First-principles data

[GGA-PBE] intermetallic MnFeCo6 (Pmm2, No. 25), superlattice with a 1 + 1 repeat (remark: doubtful): mean separation ⟨d⟩ between manganese and its 12 closest neighbors = 2.484 Å
[GGA-PBEsol] MnFeCo2Pd2Ni2 (Pmmm), 2 + 2 superlattice: mean separation ⟨d⟩ between manganese and its 12 closest neighbors = 2.568 Å